Compound	Symmetry	System	Method	Remark	Result
rearranged form of amorphous HfO2 with F, after adsorbing 3.3 HF per nm²	-	removal of one surface atom as HfF4(g), 1.20 nm² cell	HSE06//r²SCAN+rVV10	not checked against measurements; a rebuilt layer, which a real surface needn't reach; an upper bound; one patch of a glass that a learned potential made	ΔE_removal at the most favorable site found, with any ligands drawn from the surface 3.28 eV
amorphous H12Si108 (a-Si:H, 10 at.% H)	-	one NO molecule, in the limiting constriction of one cell, whose centre lies 1.35 Å from the nearest atom of the undistorted network, shortest contact 2.09 Å for O···H	transition-state theory on r²SCAN+rVV10	not checked against measurements; a learned potential made the glass; the search can miss sites where the gas takes an electron or reacts; for the intact gas, which may also react with the glass; the gas reacts beyond the saddle; uncertain by an order of magnitude or more; a real film may be far more permeable	log10 P at 25 °C for that cell (dilute-gas permeability P in mol/(m·s·Pa)) -36.5; log10 P at 200 °C for that cell (dilute-gas permeability P in mol/(m·s·Pa)) -28.7; log10 P at 400 °C for that cell (dilute-gas permeability P in mol/(m·s·Pa)) -24.7
gas-phase reaction AlHCl⁻ → AlCl + H⁻	-	-	ωB97M-V//ωB97X-D3(BJ)	not checked against measurements	energy of dissociation at 0 K 2.22 eV
amorphous SiO2 with 4.1 OH per nm², carrying the product of O-H* + MoCp2H2 → O-MoH(C5H5)2* + H2	-	reaction MoH(C5H5)2* + H2 → MoH2(C5H5)* + CpH, 1.45 nm² periodic slab, gas held at 10 Pa	transition-state theory on rev-vdW-DF2//r²SCAN+rVV10	not checked against measurements; from a constrained structure, not a true saddle; one patch of a glass that a learned potential made; the precursor's own reaction is doubtful; the slab has a lower form; with estimated vibrations	Arrhenius activation energy of the reaction from the adsorbed state at 250 °C 1.86 eV; decadic logarithm of the rate coefficient in s⁻¹ for reaction out of the adsorbed state at 250 °C -6.5; lg of the reactive collision probability at the surface at 250 °C -19.1
diamond cubic Si	Fd-3m, No. 227	S–H defect pair (S_Si–H_i), total magnetic moment 0 μB for q = +1 and 1 μB for q = 0	DD-r²SCAN	depends on the cell's size	(+1/0) charge transition level above the VBM 1.04 eV; (+1/0) charge transition level below the CBM 0.11 eV
amorphous In-Zn oxide (In:Zn = 1:3)	-	O atom (bonded to 2 In and 2 Zn; 3.91 Å from the defect) at an O vacancy holding one H (charge +1; as H on metal; the missing O was bonded to 1 In and 3 Zn; nearest metals Zn at 2.0 Å, Zn at 2.0 Å, In at 2.4 Å, Zn at 2.4 Å and Zn at 3.2 Å)	HSE06 on r²SCAN geometries	such values missed their lab check; a learned potential made the glass	¹⁷O QCC (C_Q) 3.88 MHz
amorphous Si3N4 with 4.3 NH2 and 4.3 NH per nm²	-	reaction N-H* + AlMe2(OiPr) → N-AlMe2* + iPrOH (AlMe2(OiPr) = isopropoxodimethylaluminium), 1.16 nm² cell, gas at 10 Pa	transition-state theory on optB88-vdW//r²SCAN+rVV10	not checked against measurements; its edge-sharing tetrahedra may be unusually reactive; one patch of a glass that a learned potential made; the slab has a lower form	E_a for desorption of the gaseous product (Arrhenius, 250 °C) 0.94 eV; log10 k in s⁻¹ for the product desorption step at 250 °C 8.4
gaseous [La(NCO)3]2	-	-	PBE0-D3(BJ)	-	shortest center-to-ligand La-N distance 2.263 Å; d_max(La-N), center to ligand 2.446 Å; intrinsic atomic orbital charge on the central La 1.42 e; QTAIM atomic charge q(La) at the central atom 2.28 e; distance between the two central atoms 4.723 Å
surface step cyclo[C(CHCH3)CHCHCHCH]* → cyclo[C(CHCH2)CHCHCHCH]* + H* on the Ni-terminated δ-Ni2Si(100) surface, axes b < a < c	-	-	r²SCAN+rVV10//rev-vdW-DF2	the same calculation in rev-vdW-DF2 missed its lab check	reaction barrier measured from the adsorbed reactant 0.69 eV; E_a,app (from the gas-phase reactant) -2.30 eV
amorphous multicomponent oxide with In, Ga and Zn cations in a mole ratio of 3:1:2	-	O atom (bonded to 2 In, 1 Ga and 1 Zn; to 2 In and 1 Ga without the defect; 4.00 Å from the defect) at interstitial H (charge -1; as H on metal; nearest metals In at 1.8 Å, In at 2.1 Å, Zn at 2.6 Å, Ga at 3.1 Å and In at 3.2 Å)	HSE06 on r²SCAN geometries	such values missed their lab check; a learned potential made the glass; usually not the lowest form at this charge	¹⁷O QCC (C_Q) 4.63 MHz
w-AlN	-	Al-site Ge, in the q = +1 charge state	r2SCAN	such values missed their lab check, which had only other elements	initial-state Al 2p BE shift vs. the perfect crystal (avg. of 11 atoms, 3.1 Å from defect center) 0.56 eV
N at the Σ5 (001) twist grain boundary in bcc Mo	-	most stable site, solute coverage of 1 atom per 0.99 nm²	r2SCAN	-	solute-to-nearest-Mo distance for the N solute 2.10 Å; Bader charge of solute N -1.50 e; Voronoi volume of the N solute 10.0 Å³
dissociation step *CNH2 → *NH2 + *C on the (10-15) facet of Ru	-	-	RPBE//rev-vdW-DF2	not checked against measurements	reaction energy with each species adsorbed separately -0.72 eV
clean α-Al2O3(1-102) with an adsorbed Cl atom	-	coverage of 0.82 nm⁻²	r²SCAN+rVV10	-	slab deformation energy 0.65 eV; interaction energy of the deformed adsorbate and surface -2.18 eV; ΔE_c,nl on adsorption (nonlocal dispersion term) -0.15 eV; zero-point vibrational energy difference upon adsorption 0.03 eV; ω_max of the adsorbate (harmonic) 211 cm-1
interstitial H in amorphous Ga-Zn oxide (Ga:Zn = 1:5)	-	150-atom sample no. 6	r2SCAN	a learned potential made the glass; not checked against measurements	arithmetic mean of the energies at all O sites, relative to the lowest-energy form found, at charge +1 0.81 eV; σ_E over all O sites, q = +1 0.39 eV
formation of the InF(NH2)⁺/NH2⁻ ion pair in electron collisions with free InF(NH2)2 molecules	-	-	r²SCAN-D4//ωB97X-D3(BJ)	not checked against measurements	reaction threshold energy from thermochemistry at 0 K 10.01 eV
gaseous OsBr4⁻	-	quartet, anion of: osmium tetrabromide	ωB97X-D3(BJ)	-	zero-point vibrational energy (ZPVE) 0.084 eV; ω_min (harmonic) 21 cm-1; highest vibrational frequency in the harmonic approximation 254 cm-1
Σ7 (321)[-111] symmetric tilt grain boundary in fcc Au	-	laterally clamped tension normal to the boundary at 0 K, bicrystal with 44 sites, least width 5.1 Å, boundary spacing 12 Å, 450 eV energy cutoff, clean bicrystal length as gauge length, tension counted positive	PBEsol	-	tensile stress at 0% strain 0.0 GPa; tensile stress at 3% strain 5.0 GPa; tensile stress at 6% strain 8.6 GPa; tensile stress at 9% strain 11.0 GPa; tensile stress at 12% strain 12.2 GPa; tensile stress at 15% strain 12.6 GPa
GaEt3 adsorbed on bare β-Ga2O3(010)	-	coverage 0.73 per nm², intact	RPBE-D3//r²SCAN+rVV10	not checked against measurements; the surface is metastable, as it has a lower form; at best metastable, as a reacted form is lower in r2SCAN+rVV10	E_ad (negative values indicate attraction to the surface) -1.48 eV
the gas-phase reaction Si5H12 + NH3 → Si(SiH3)3(NH2) + SiH4	-	-	ωB97M(2)//PBE0-D3(BJ)	not checked against measurements	reaction enthalpy at 298 K -15.1 kJ/mol
amorphous phase of InGaZnO4 (3 K/ps quench)	-	O atom (bonded to 2 In and 1 Ga; 2.93 Å from the defect) at an O vacancy (charge 0; the missing O was bonded to 2 In and 1 Ga; nearest metals Ga at 1.5 Å, In at 1.8 Å, In at 2.4 Å, Zn at 3.2 Å and Zn at 3.2 Å)	r2SCAN	such values missed their lab check; a learned potential made the glass	¹⁷O QCC (C_Q) 3.95 MHz; quadrupolar asymmetry parameter η_Q 0.48
bare cubic TaN(100), distorted	-	I atom (bonded to Ta of the surface) of reacted SiH2I2 (split into H2ISi (on Ta) and I (on Ta)), coverage 0.65 per nm²	r²SCAN ΔSCF on r²SCAN+rVV10 geometries	not checked against measurements; the thin slab distorts; the surface is metastable, as it has a lower form; the slab is probably too thin, so it may be 0.4 eV off; other products may be lower	I 3d5/2 core-level shift (CLS) from I bound to Si in gas-phase SiH2I2 after conversion to the vacuum scale by adding the adsorbate-free surface's work function -3.84 eV; I 3d5/2 BE shift, initial-state part (adsorbate-free surface WF added, reference: I bonded to Si in gas-phase SiH2I2) -1.56 eV; core-hole screening part of the I 3d5/2 CLS relative to I bonded to Si in an isolated SiH2I2 molecule, with the pre-adsorption surface work function added to the binding energy -2.28 eV
V_N near the SiO2/GaN(1-100) interface	-	1.8 Å into the GaN from interface 2, at a site bonded to 4 Ga, Fermi level at the VBM of GaN, against N2 molecules	r2SCAN	one site in one model; not checked against measurements	formation energy of the defect with charge q = +3 1.45 eV; formation energy of the defect with charge q = 0 3.52 eV; formation energy of the defect with charge q = -1 6.08 eV
wurtzite ZnO	P63mc	N on O's site next to a vacancy of Zn, charge 0, spin 1/2, about C1 symmetry, nucleus: O with 4 Zn at 1.92 to 1.99 Å, 2.79 Å from the atom with the most spin	DD-PBE0 on HSE06 geometries	this charge is never the stable one	¹⁷O A_iso -0.04 MHz; electron–nuclear dipolar coupling constant T for ¹⁷O (A∥ = A_iso + 2T) -2.70 MHz; ¹⁷O NQCC -0.97 MHz; ∫(ρ↑ − ρ↓) dV over the atom's Voronoi cell 0.013 electrons
wurtzite Al0.67Sc0.33N with 16.7% Ga on the cation sublattice	-	(0001) film, in-plane biaxial strain -1%, a single quasi-random Al24Sc16Ga8N48 configuration	r²SCAN+rVV10	not checked against measurements	a-axis lattice constant 3.237 Å; lattice parameter c 5.108 Å
C(CH2CH3)CH2CH2CH2CH ring adsorbed on Al/Co-terminated CoAl(110)	-	-	optB88-vdW//rev-vdW-DF2	the same calculation in rev-vdW-DF2 missed its lab check on binding energies	ΔG_ads (harmonic approximation, 200 °C, 10 Pa) 0.34 eV; ΔG_ads (harmonic approximation, 300 °C, 10 Pa) 0.63 eV; ΔG_ads (harmonic approximation, 400 °C, 10 Pa) 0.91 eV
reaction Co(cyclo[CCHCHCHCH])(CO)2* → Co(CO)2* + cyclo[CCHCHCHCH]* on Co/Si-terminated CoSi(100)	-	-	RPBE//rev-vdW-DF2	this method puts whole depositions too far uphill	reaction energy with each species adsorbed separately 0.20 eV
rutile-type TiO2	-	(100) film strained 25% of the way to the lattice of SnO2, space group Pnn2, the ideal rutile cell's axes, single domain at 0 K and fixed strain	LDA	the same calculation in r2SCAN+rVV10 missed its lab check; functionals disagree on how polar it is; the cell is polar, so this may be a frozen ferroelectric's response; undoped rutile TiO2 comes out much too soft	average static dielectric constant 473; static k value in the film thickness direction 226; static dielectric constant along a 226; static κ along the b axis 363; static dielectric tensor component ε_cc 830
reactant complex of the gas-phase ligand exchange MoH2Cp2 + AlCl3 → MoHCp2Cl + AlHCl2	-	S = 0	PW6B95-D3(BJ)//ωB97X-D3(BJ)	not checked against measurements	ΔH(298 K) relative to separated reactants -151.8 kJ/mol
hydrogenated amorphous silicon carbonitride (a-SiCN:H, 39 at.% H, Si36N22C28H54 cell)	-	reaction Si-N + NH3 → Si-NH2 + H-N of one molecule with one Si-N bond, at one 1.72 Å bond picked as typical, with the attacked Si bonded to 3 N and 1 C, and the leaving N to 1 H and 2 Si at angles of 118° and 128° to the bond, at the transition state	r²SCAN+rVV10	the glass is a bond-switching model; other bonds change too; the highest of 2 saddles	partial charge of the attacked silicon from Bader analysis 3.02 e; Bader charge of the leaving nitrogen -1.87 e; QTAIM charge of the molecule's N atom -1.48 e; net atomic charge of the transferred H from Bader analysis 0.52 e
solid Ru(C7H4BrO2)(acac)2 (C7H4BrO2 has SMILES O=c1ccc(Br)ccc1[O-])	-	molecular crystal, space group P21, 2 formula units per primitive cell	PBE0-D4//rev-vdW-DF2	the same calculation in rev-vdW-DF2 missed its lab check on differences between like compounds	electronic energy change on sublimation (no vibrational terms) 158.5 kJ/mol; enthalpy of sublimation at 298 K, estimated as the static sublimation energy minus 2RT 153.5 kJ/mol; change in D4 dispersion energy on sublimation (static, gas minus crystal) 160.6 kJ/mol
isolated neutral Na–Na atom pair	-	unrestricted formalism, lowest electronic state obtained	scalar-relativistic Hartree-Fock	unlike r2SCAN's	N↑ − N↓ at 0.1 Å separation 4